ordered Ge$_{0.875}$Si$_{0.125}$ (R3, No. 146), neutral V$_{\mathrm{Ge}}$ (site 2 of 3), 32-atom simulation cell by PBEsol (remark: doubtful) => D(E) averaged from about 0.4 eV below to about 0.4 eV above E$_{F}$ 0.220 states/eV per atom
beta-silicon nitride, (0001) face, 5.8 Å thick film by PBE0@PBE => calculated band-gap energy 4.5 eV; vs lab value: bulk Si3N4 (amorphous): band gap = 5.0 eV (298 K)
Mo3ReS6Se2 (#8), neutral Mo_i defect, 24-atom cell by r2SCAN+D3(BJ) (remark: doubtful: the cells may differ in a second way, such as a distortion that only some of them made, so their differences needn't come from the stated change) => D(E) averaged from about 0.4 eV below to about 0.4 eV above E$_{F}$ 0.330 states/eV per atom
rutile magnesium fluoride, neutral V$_{\mathrm{Mg}}$, biaxially strained by -2.4% in the (001) plane, supercell of 24 atoms, magnesium-rich by MACE-MPA-0 (machine-learned potential) => E$_{f}$ 12.6 eV
marcasite-type sodium superoxide, (010) face, 8.3 Å thick film by r²SCAN (remark: doubtful: it includes the strain energy of another functional's geometry) => E$_{surf}$ 0.4 J m⁻²
Ti$_{2}$CN (P4/mmm, No. 123), (110) face, 8.6 Å thick film by optB88-vdW => calculated band-gap energy 0.0 eV
NbTiO4 (Cmmm) by MACE-MPA-0 (machine-learned potential) => atomic volume 12 Å³ per atom
BeNi (R$\bar{3}$m, No. 166) by PBE => D(E) averaged from about 0.4 eV below to about 0.4 eV above E$_{F}$ 0.393 states/eV per atom, direction-averaged ω$_{p}$ 6.427 eV, Drude plasma frequency for light polarized in the basal plane 6.375 eV, ħω_p,c 6.529 eV, direction-averaged ρλ 6.827 10⁻¹⁶ Ω m², in-plane ρλ product 6.887 10⁻¹⁶ Ω m²
α-tin monosulfide, (010) face, 8.0 Å thick film by WC (remark: doubtful: it includes the strain energy of another functional's geometry) => E$_{surf}$ 0.4 J m⁻²
Cd$_{2}$Zn$_{2}$SSe$_{3}$ (Pm, No. 6), neutral S$_{\mathrm{Se}}$ (site 3 of 3), 32-atom simulation cell by HSE06@PBE => calculated largest energy gap near the Fermi level 1.777 eV, calculated gap between the highest occupied and lowest unoccupied levels 1.777 eV
Ba2SnPbHf4O12 (Pmm2) by PBE => atomic volume 15 Å³ per atom
aragonite-type strontium carbonate by PBE => formation enthalpy -2.3 eV atom⁻¹; vs lab value: formation enthalpy = -1220.1 kJ/mol (298 K)
palladium diphosphide (C2/c, No. 15), (001) face, 9.9 Å thick film by PBEsol => electron work function 5.1 eV
rutile ruthenium dioxide, (100) face, 11.2 Å thick film by PBEsol => mean nearest-neighbour distance 1.918 Å, separation of the film's two opposite outermost atomic planes 10.88 Å, closest atom–atom distance 1.888 Å
Cu (Fm-3m), (110) surface, 5.0 Å film by PBEsol => mean nearest-neighbour distance 2.458 Å, separation of the film's two opposite outermost atomic planes 3.605 Å, closest atom–atom distance 2.458 Å
B2K2O12RbTa3 (Amm2, orthorhombic) by LDA => calculated band-gap energy 2.7 eV
rock-salt InN (Fm-3m) by PW91 (remark: doubtful) => D(E) averaged from about 0.4 eV below to about 0.4 eV above E$_{F}$ 0.041 states/eV per atom
K$_{2}$PdO$_{2}$ (Immm, No. 71), (010) face, 7.9 Å thick film by LDA (remark: doubtful: it includes the strain energy of another functional's geometry) => E$_{surf}$ 0.7 J m⁻²
B$_{2}$NP (R3m, No. 160), (11$\bar{2}$0) face, 13.0 Å thick film by r²SCAN (remark: doubtful: it includes the strain energy of another functional's geometry) => E$_{surf}$ 0.4 J m⁻²
TiNbGa$_{2}$ (Pmmm, No. 47), (110) face, 6.8 Å thick film by MACE-MPA-0 (machine-learned potential) => E$_{surf}$ 1.5 J m⁻²
Ti2HfCN2 (Imm2), (010) surface, 4.3 Å film by PBEsol => calculated band-gap energy 0.0 eV
Ga$_{2}$AlN$_{3}$ (P6$_{3}$mc, No. 186), neutral H$_{\mathrm{i}}$, 48-site supercell, all Δμ = 0 relative to the elemental phases by MACE-MPA-0 (machine-learned potential) => E$_{f}$ 1.2 eV
AuCdSn$_{8}$ (C222, No. 21), (010) face, 5.9 Å thick film by PBEsol => E$_{surf}$ 0.5 J m⁻²
ZrAs$_{2}$S$_{6}$ (P4$_{2}$/m, No. 84) by PBEsol => electron effective mass 0.68 m_e
InGa$_{5}$Al$_{2}$As$_{8}$ (Pm, No. 6) by PET-OMat-S (machine-learned potential) => isotropic shear modulus μ (Hill approximation) 35.66 GPa, VRH Young's modulus 89.02 GPa, maximum zone-centre vibrational frequency of the computational cell 349.8 cm^-1, energy of mixing ΔE$_{mix}$ (reference states: Ga$_{3}$AlAs$_{4}$ and In$_{3}$AlAs$_{4}$, both in space group Pm) 6.962 meV per atom
ordered Al$_{0.25}$Ga$_{0.75}$P (P$\bar{4}$3m, No. 215) by PET-MAD-S 1.6 (machine-learned potential) => energy of mixing ΔE$_{mix}$ (reference states: AlP and GaP, both in space group F$\bar{4}$3m) 1.400 meV per atom
rutile zinc fluoride (P4$_{2}$/mnm, No. 136), (110) face, 13.3 Å thick film by MACE-MPA-0 (machine-learned potential) => E$_{surf}$ 0.4 J m⁻²
iron(II) oxide (P4$_{2}$/mmc, No. 131) by PBE+U (remark: not the ground state) => magnetization M 2.0 Bohr magnetons per atom
Sn3GeAsS2Cl (Pm) by rev-vdW-DF2 => average distance between Sn and its 3 nearest neighbours 2.725 Å, average distance between Ge and its 3 nearest neighbours 2.517 Å
PbGeSSe (Pmn2$_{1}$, No. 31), (100) face, 8.0 Å thick film by revPBE (remark: doubtful: it includes the strain energy of another functional's geometry) => E$_{surf}$ 0.1 J m⁻²
matlockite-type lanthanum oxychloride, (100) face, 12.4 Å thick film by PBE => E$_{surf}$ 0.6 J m⁻²
ordered AlP$_{0.5}$As$_{0.5}$ (P$\bar{4}$m2, No. 115), neutral P$_{\mathrm{Al}}$, 32-atom simulation cell by PBE => calculated largest energy gap near the Fermi level 0.605 eV, calculated gap between the highest occupied and lowest unoccupied levels 0.057 eV